Simulation summary

Bi2MgS4 in Fd-3m | r²SCAN+rVV10 | magnetic moment: 0.0 μB/atom
Pr24Mg7Nb in P4/mmm | r²SCAN | mass per unit volume: 5.86 g cm⁻³ | E_hull (compound itself excluded from the hull): 81 meV/atom | DOS at the Fermi level: 1.13 per eV per atom
HfTiN2 in R-3m | GGA-PBEsol | modulus of rigidity (G): 179 GPa | modulus of elasticity: 444 GPa
CaInBr3 in Cmcm | HSE | calculated band-gap energy: 3.8 eV
ZnIn2SnAs4 in I-42m | r²SCAN | K0: 60 GPa
Cd5In2Te8 in I-4m2 | r²SCAN+rVV10 | magnetic moment: 0.0 μB/atom
cubic SrTiO3 in Pm-3m | r²SCAN+rVV10 | mass per unit volume: 5.15 g cm⁻³ | E_hull (compound itself excluded from the hull): -53 meV/atom | cohesive energy per atom: 6.61 eV/atom [measured: density = 5.13 g/cm³ (synthetic)]
Mo5Mn6Si8 in Pnma, (100) surface | r²SCAN (remark: on (100), nearest to Mo) | H2 dissociation barrier starting from the gas-phase molecule at the r2SCAN level: 0.007 eV